1. cubic Sc3InN(100) on orthorhombic SrCaSn(100): r2SCAN+rVV10 (remark: this method failed a lab check: work of separation) work of interfacial separation 1.44 J m-2
2. TiSi2(010) [Cmcm] on cubic LaSn3(100): r2SCAN+rVV10 work of interfacial separation 2.20 J m-2, minimum interfacial distance 2.70 angstrom, work function difference (TiSi2 minus LaSn3) -0.828 eV
3. tetragonal CoPt(100) on rhombohedral Bi2Se3(0001): r2SCAN+rVV10 (remark: this method failed a lab check: work of separation) work of interfacial separation 1.74 J m-2
4. Fm-3m Pd(110) on F-43m CdTe(110): r2SCAN+rVV10 (remark: this method failed a lab check: work of separation) work of interfacial separation 2.30 J m-2